Formula  Symmetry  Functional  Result
monoclinic KTlAgCl6  C2, No. 5  r2SCAN+rVV10  mean Bader charge on potassium atoms 0.87 e; mean Bader charge on thallium atoms 1.40 e; mean Bader charge on silver atoms 0.87 e; mean Bader charge on chlorine atoms -0.52 e
monoclinic LiBaGaN2  C2/m, No. 12  DFT-r2SCAN  mean Bader charge on lithium atoms 0.85 e; mean Bader charge on barium atoms 1.34 e; mean Bader charge on gallium atoms 1.41 e; mean Bader charge on nitrogen atoms -1.80 e